Ba3CaIrO6 [R-3c] | r²SCAN | bulk modulus: 104 GPa
calcium metasilicate [C2/m] | r²SCAN | bulk modulus: 87 GPa [expt.: CaSiO3 (perovskite, Pm-3m): bulk modulus 232 GPa (X-ray diffraction compression)]